Simulation summary

r²SCAN run on monoclinic bismuth sulfide (Bi2S3) (P21/m), using the Bi2Se3 cell parameters finished: lowest optical phonon at the zone centre (negative if imaginary) = 22.18 cm⁻¹
GFN1-xTB (tight binding) run on PtS (P42/mmc), -4.5% biaxial strain in the (100) plane finished: lowest optical phonon at the zone centre (negative if imaginary) = 73.87 cm⁻¹
r²SCAN run on orthorhombic InGa6As5Sb2 (Imm2), 1.5 GPa finished: lowest optical phonon at the zone centre (negative if imaginary) = 33.48 cm⁻¹
PET-OMat-S (machine-learned potential) run on tetragonal ordered In0.4Ga0.4Al0.2P (I-4m2) finished: lowest optical phonon at the zone centre (negative if imaginary) = 57.63 cm⁻¹, mean lattice thermal conductivity at 300 K = 30.59 W/(m K), lattice thermal conductivity across the c axis at 300 K = 35.71 W/(m K), mean lattice thermal conductivity at 300 K with a single isotope of each element = 30.99 W/(m K)
HSE run on orthorhombic V5Al (Cmmm), 15 GPa finished: lowest optical phonon at the zone centre (negative if imaginary) = 171.2 cm⁻¹
MACE-MPA-0 (machine-learned potential) run on rhombohedral InNbO3 (R3m) finished: lowest optical phonon at the zone centre (negative if imaginary) = 81.85 cm⁻¹
GGA-PBEsol run on TaZrMo4 (F-43m), on the lattice of HfZrMo4 finished: lowest optical phonon at the zone centre (negative if imaginary) = 122.0 cm⁻¹
r²SCAN run on wurtzite silicon carbide, +0.5% strain applied along the [11-20] axis finished: lowest optical phonon at the zone centre (negative if imaginary) = 271.0 cm⁻¹, mean lattice thermal conductivity at 300 K = 452.6 W/(m K), lattice thermal conductivity across the c axis at 300 K = 476.1 W/(m K), lattice thermal conductivity along the c axis at 300 K = 405.6 W/(m K), mean lattice thermal conductivity at 300 K with a single isotope of each element = 509.1 W/(m K); vs observed: unstrained SiC (4H, P63mc): thermal conductivity = 345 W/(m K) (single crystal, along c, 300 K, semi-insulating); unstrained SiC (6H, P63mc): thermal conductivity = 4.9 W/(cm K) (298 K), thermal conductivity = 4.9 W/(cm K) (in the basal plane, 298 K)
r²SCAN run on monoclinic VWGe4 (C2/m) finished: lowest optical phonon at the zone centre (negative if imaginary) = 141.7 cm⁻¹
r²SCAN run on tetragonal Cu2ScGaS4 (I-4) finished: lowest optical phonon at the zone centre (negative if imaginary) = 74.51 cm⁻¹
PET-MAD-S 1.6 (machine-learned potential) run on orthorhombic Ag4Zn (Immm) finished: lowest optical phonon at the zone centre (negative if imaginary) = 49.19 cm⁻¹
r²SCAN run on orthorhombic Rb5H4Cl (Immm) finished: lowest optical phonon at the zone centre (negative if imaginary) = 30.61 cm⁻¹, mean electronic relative permittivity = 2.525, long-wavelength refractive index (mean over directions) = 1.589